- low-cristobalite SiO₂(101) (single-silanol coverage: 4.9 nm⁻²), band of the rock of CH3 bonded to Si (the highest in wavenumber of 3 such; 3 modes per cell) at the reacting site before the step O-SiMe3* + ZrCl4 → O-ZrCl3* + SiMe3Cl (earlier: SiMe3(NMe2) binds at O-H and loses NMe2 as HNMe2), 1.6 nm² cell: r2SCAN+rVV10 relative contribution of the named vibration to the band 68 %